Compound, System, Method, Remark, Assigned motion's contribution to the vibrational band [%]
low-cristobalite SiO2(101) (single-silanol coverage: 4.9 nm⁻²), "band of the wag of SiH2 bonded to I and O (mixed with the bend of OH bonded to Si; one mode per cell) at the reacting site before the step O-SiH2I* + H2O → O-SiH2(OH)* + HI (earlier: SiH2I2 binds at O-H and loses I as HI), 1.6 nm² cell", r2SCAN+rVV10, -, 64
"β-Si3N4(0001) (NH2: 6.0 nm⁻², NH: 6.0 nm⁻²)", "band of the bend of NH bonded to two Si (the lower in wavenumber of 2 such; one mode per cell) at the reacting site before the step N-H* + Hf(NEtMe)4 → N-Hf(NEtMe)3* + HNEtMe, 1.5 nm² cell", r2SCAN+rVV10, -, 74
amorphous Al2O3 with 7.2 OH per nm², "band of the rock of CH3 bonded to Si (the higher in wavenumber of 2 such; 3 modes per cell) at the reacting site after the step O-H* + SiMe3(NMe2) → O-SiMe3* + HNMe2, 1.1 nm² cell", r2SCAN+rVV10, "one small patch, and a learned potential made the glass; the product may have lower forms", 79
bare Ru(0001) surface, "band of the rock of CH3 bonded to N (the 3rd highest in wavenumber of 3 such; 2 modes per cell) at the reacting site before the step NMe2* + H* → HNMe2 (earlier: HNMe2 dissociates at a bond to H), 1.0 nm² cell", r2SCAN+rVV10, -, 75
(110)-oriented silicon with hydrogen surface termination outside the reaction site, "band of the wag of H bonded to two Si (one mode per cell) at the reacting site after the step Si2H5* → SiH* + SiH4(g) (at two bonded surface atoms (Si-Si2H5 and Si-H)), 1.3 nm² cell", r2SCAN+rVV10, the product may have lower forms, 64
(3 NH2 + NH3)/AlN(0001) with one adsorbate atop every surface Al, "band of the wag of NH2 bonded to Al (mixed with the rock of NH2 bonded to Al; motion of the slab's own bonds; the highest in wavenumber of 3 such; one mode per cell), 1.0 nm² cell", r2SCAN+rVV10, the slab has an unscreened polarization field, 38
"hydroxylated monoclinic HfO2(-111), with 2.3 terminal OH and 2.3 bridging OH per nm²", "band of the rock of CH2 bonded to C and S (mixed with the rock of CH3 bonded to C; one mode per cell) at the reacting site after the step OH* + EtSH → SEt* + H2O, 1.3 nm² cell", r2SCAN+rVV10, the product may have lower forms, 64
"fluorinated hexagonal La2O3(0001), with 15.0 F per nm²", "band of the skeletal bend at La bonded to five F and three O (mixed with the antisymmetric La-F stretch of F bonded to three La; skeletal bend at La bonded to six F and two O; the lower in wavenumber of 2 such; one mode per cell), 1.2 nm² cell", r2SCAN+rVV10, one of several forms of this termination, 23
hydrogen-terminated Ge(001) 2×1 surface, "band of the bend of GeH bonded to two Ge (mixed with the bend of H bonded to two Ge; the lower in wavenumber of 2 such; one mode per cell) at the reacting site after the step H* + H* → H2(g) (with both atoms from the first of two neighbouring top atoms that aren't dimerised (GeH-H and GeH-H); each site atom also has an outer H), 2.6 nm² cell", r2SCAN+rVV10, the product may have lower forms, 59